Computed values

sulfur at the Σ5 (310)[001] symmetric tilt grain boundary in fcc copper, 0.81 nm² per solute atom | GGA-PBEsol (remark: only its sign in r2SCAN was checked against measurements) | ΔW_sep per solute atom (Rice-Wang), solute at the most stable site of either fracture surface, negative for embrittlement -1.55 eV
hydrogen at the Σ5 (210)[001] symmetric tilt grain boundary in fcc rhodium, 0.81 nm² per solute atom | GGA-PBEsol (remark: only its sign in r2SCAN was checked against measurements) | ΔW_sep per solute atom (Rice-Wang), solute at the most stable site of either fracture surface, negative for embrittlement -0.33 eV